With DFT-r2SCAN, we obtain for BaAl2Ge2 (I4/mmm) a closest Al–Ge contact distance of 2.58 Å and a closest Ba–Ge contact distance of 3.50 Å.
With r2SCAN+rVV10 shifted to the HSE06 gap, we obtain for triclinic C12H8ClNO2S2 (P-1, No. 2) an index of refraction at 23° to the a-axis for a wavelength of 589 nm of 1.83, a refractive index n at 29° from [010] (λ = 589 nm) of 2.00 and a refractive index at 589 nm at 8° to the c axis of 2.27.
With DFT-r2SCAN, we obtain for monoclinic barium nickel carbide (Ba3NiC4) (C2/m, No. 12) a C–C nearest-neighbor distance of 1.30 Å, a closest Ni–C contact distance of 1.80 Å and a closest Ba–C contact distance of 2.93 Å.
With DFT-r2SCAN, we obtain for Er2Fe17C3 (R-3m) a Vzz(C) of 0.85 ×10²¹ V/m² and an EFG asymmetry parameter η at the C site of 0.43.
Calculations on Rb2UCl4F2 (C2/m) with r2SCAN+U yield a net magnetization of 0.094 T.
Calculations on orthorhombic K2Te2O7 (Imma, No. 74) with r2SCAN with spin–orbit coupling yield a valence-band spin splitting Δv of 0.00 meV, a linear-in-k valence-band spin-splitting parameter of 0.00 eV Å, a spin splitting of the conduction band of 0.00 meV and a conduction-band spin-splitting constant α of 0.00 eV Å.
With DFT-r2SCAN, we obtain for orthorhombic Na5VO4F2 (Amm2, No. 38) a closest V–O contact distance of 1.72 Å and a closest Na–F contact distance of 2.19 Å.
With DFT-r2SCAN, we obtain for tetragonal intermetallic NbVAl6 (P4/mmm, No. 123) a reflectance at 450 nm of 58 %, a reflectance at 550 nm of 55 %, a reflectance at 633 nm of 53 % and a reflectance at 650 nm of 53 %.
With r2SCAN+rVV10, we obtain for triclinic C30H28Cl2N4O2Pt (P-1, No. 2) a Vzz(O) of 19.2 ×10²¹ V/m², an EFG asymmetry parameter η at the O site of 0.77, an absolute value of eQV_zz/h at the oxygen nucleus of 11.9 MHz, a highest NQR transition frequency for O of 3.26 MHz, a Vzz(Cl) of 21.7 ×10²¹ V/m² and an EFG asymmetry parameter η at the Cl site of 0.12.
Calculations on monoclinic zinc chromium oxide (ZnCr2O6) (C2/m, No. 12) with r2SCAN+U yield a volume of 12.3 Å³ per atom.
Calculations on YSc2HfS6 (R3) with DFT-r2SCAN yield a size of the spin moment per scandium atom with spin-orbit interaction included of 0.15 μ_B and a net spin magnetisation including spin-orbit coupling of 0.91 μB per formula unit.
Calculations on hexagonal LaSiB (P-6m2, No. 187) with DFT-r2SCAN yield a bulk modulus of 116 GPa.
With r2SCAN+U+rVV10, we obtain for triclinic WHCl6 (P-1, No. 2) a closest H–Cl contact distance of 1.56 Å and a closest W–Cl contact distance of 2.28 Å.
Calculations on tetragonal ytterbium nickel phosphide (YbNi2P2) (I4/mmm, No. 139) with DFT-r2SCAN yield a real part of the dielectric function at 633 nm of 0.05 and an imaginary part of the dielectric function at 633 nm of 15.
Calculations on B2 TiRu (Pm-3m) with DFT-r2SCAN (remark: metallic, and in good metals electrons carry most of the heat) yield an electronic part of the thermal conductivity at 300 K derived from the electrical resistivity via the W–F law of 140 W/m·K, a Pugh's ratio B/G of 1.95, a compressional wave velocity of 6.73 km s⁻¹, a S-wave velocity VS of 3.72 km s⁻¹, a Debye velocity of 4.14 km s⁻¹, a θD of 507 K and a minimum lattice contribution to the thermal conductivity of 1.3 W/m·K.
Calculations on copper oxyselenite-II with DFT-r2SCAN yield a Pugh's ratio B/G of 2.03, a compressional wave velocity of 4.42 km s⁻¹, a S-wave velocity VS of 2.41 km s⁻¹, a Debye velocity of 2.69 km s⁻¹, a θD of 344 K and a minimum lattice contribution to the thermal conductivity of 0.95 W/m·K.